First-principles data

SrW2O6 [C2/m], -0.5% biaxial strain in the (001) plane / r2SCAN / atomic volume: 13.9 A^3/atom
AgGaTe2O8 [C2/m] / PBEsol / atomic volume: 14.7 A^3/atom